First-principles data

crystal	space group	theory	result
Sc6O5	C2/m, monoclinic	r2SCAN	N_3d(EF) of Sc in states/(eV·Sc atom) 0.77; N_2p(EF) of O in states/(eV·O atom) 0.064
Sc6CrRu5	Cmmm, orthorhombic	r2SCAN	N_3d(EF) of Sc in states/(eV·Sc atom) 0.44; N_3d(EF) of Cr in states/(eV·Cr atom) 0.20; N_4d(EF) of Ru in states/(eV·Ru atom) 0.31